According to DFT-r2SCAN, KCoO2 in I-42d has a density of 3.70 g/cm³, an energy above competing phases of 5 meV/atom and a cohesive energy of 4.27 eV/atom. As measured, KCoO2 (tetragonal, P4/nmm) has a density of 3.65 g/cm³ (powder, directly measured, not X-ray density).
According to DFT-r2SCAN, Mn2Ni2SbAs in I-42d has a density of 7.39 g/cm³, an energy above competing phases of 19 meV/atom, a cohesive energy of 3.91 eV/atom and a states at Fermi level of 0.31 per eV per atom.
According to DFT-r2SCAN, O5 V4 in I4/m, No. 87 has a density of 5.26 g/cm³, an energy above competing phases of 1 meV/atom and a cohesive energy of 6.15 eV/atom.
At the r²SCAN+rVV10 level, K1 La1 S1 Te1 in R-3m, No. 166 shows a density of 4.22 g/cm³, an energy above competing phases of 32 meV/atom and a cohesive energy of 4.63 eV/atom.
At the DFT-r2SCAN level, copper chromite in I41/amd, No. 141 shows a density of 5.47 g/cm³ and a cohesive energy of 5.13 eV/atom. In experiments on it, the density is 5.4 g/cm³ (tetragonal, 298 K).
According to DFT-r2SCAN, C2 Os1 Re5 in P-3m1, No. 164 has a density of 19.36 g/cm³, an energy above competing phases of 87 meV/atom, a cohesive energy of 7.63 eV/atom and a states at Fermi level of 0.60 per eV per atom.
At the DFT-r2SCAN level, Cs2YbCl4 in I4/mmm shows a density of 3.85 g/cm³, an energy above competing phases of -2 meV/atom and a cohesive energy of 3.70 eV/atom.
According to DFT-r2SCAN, MnZnSb in R3m has a density of 6.56 g/cm³, an energy above competing phases of 111 meV/atom, a cohesive energy of 2.47 eV/atom and a states at Fermi level of 0.30 per eV per atom. Experiment gives MnZnSb (ZrSiSe type, P4/nmm) a density of 7.11 g/cm³ (refined occupancies Mn 0.889, Zn 0.942, X-ray diffraction).
At the r²SCAN+U level, Co1 F6 K2 in Fm-3m, No. 225 shows a density of 3.18 g/cm³ and an energy above competing phases of -98 meV/atom.
According to r²SCAN+U, Cr1 Li1 Mn1 O4 in Imma, No. 74 has a density of 4.30 g/cm³ and an energy above competing phases of -33 meV/atom.
According to DFT-r2SCAN, In1 Y1 in P4/mmm, No. 123 has a density of 6.42 g/cm³, an energy above competing phases of 8 meV/atom, a cohesive energy of 3.87 eV/atom and a states at Fermi level of 0.53 per eV per atom.
At the r²SCAN+D4 level, Br3 Lu2 O3 Sb1 in C2/m, No. 12 shows a density of 7.02 g/cm³ and an energy above competing phases of 36 meV/atom.
According to r²SCAN+rVV10, CsCuCl3 in P-1 has a density of 2.64 g/cm³ and a cohesive energy of 3.15 eV/atom.
At the DFT-r2SCAN level, ThTi2Si2C in Pmmn shows a density of 6.26 g/cm³, an energy above competing phases of 474 meV/atom, a cohesive energy of 5.76 eV/atom and a states at Fermi level of 0.67 per eV per atom.
According to r²SCAN+rVV10, K2 P3 in Fmmm, No. 69 has a density of 2.03 g/cm³, an energy above competing phases of -34 meV/atom and a cohesive energy of 3.06 eV/atom.
At the DFT-r2SCAN level, LaMn2As2 in I4/mmm shows a density of 6.46 g/cm³, an energy above competing phases of 9 meV/atom, a cohesive energy of 4.17 eV/atom and a states at Fermi level of 0.41 per eV per atom.